CdSn5S6 (space group Pm), -0.75% biaxial strain in the (010) plane by DFT-r2SCAN -> effective mass of electrons 0.39 mₑ
TaOCl₃ (space group P4₂/mnm), under an applied pressure of 1.5 GPa by r2SCAN+D3(BJ) -> effective mass of electrons 1.04 mₑ
AgScRb₂Br₆ (space group Fm3̄m), +4.5% (111) biaxial strain, out-of-plane dimension fixed by optB88-vdW -> effective mass of electrons 0.52 mₑ
Sr₂CsAsCl₂ (space group P6̄m2) by DFT-PBEsol -> effective mass of electrons 0.26 mₑ
Zn₅CdS₃Se₃ (space group Cm) by GLLB-SC -> effective mass of electrons 0.16 mₑ
NbCu₃Te₂S₂ (space group Cmm2) by DFT-r2SCAN -> effective mass of electrons 0.97 mₑ
Ba3SiSe (space group P3m1) by DFT-PBE (remark: doubtful) -> effective mass of electrons 0.54 mₑ
SiO₂ (space group Fddd) by BLYP -> effective mass of electrons 0.66 mₑ; vs measured: SiO2 (amorphous): electron mass = 0.5 m_e (film, tunnelling effective mass, thermally grown thin oxide, Fowler-Nordheim tunnelling)
ZrI₄ (space group P4̄3m), under biaxial strain of +1% in the (001) plane by rev-vdW-DF2 (remark: doubtful) -> effective mass of electrons 1.84 mₑ
Hf₂SrPbO₆ (space group P4/mmm) by DFT-PBEsol -> effective mass of electrons 0.63 mₑ
Al₂GaInO₆ (space group R3), under biaxial strain of -2.4% in the (0001) plane by DFT-PBEsol -> effective mass of electrons 0.33 mₑ
6H-SiC (space group P63mc) by DFT-PBE -> effective mass of electrons 0.50 mₑ; vs measured: electron mass = 0.61 m_e (6H)
Al₂ScLaO₆ (space group I4̄2m) by DFT-PBE -> effective mass of electrons 1.37 mₑ
Cu₂GeO₂ (space group C2/c) by DFT-PBE -> effective mass of electrons 0.55 mₑ
Ag2Si2O5 (space group P2) by DFT-PBE -> effective mass of electrons 0.56 mₑ
K2PbSnCl6 (space group P4/mmm) by DFT-PBE -> effective mass of electrons 0.24 mₑ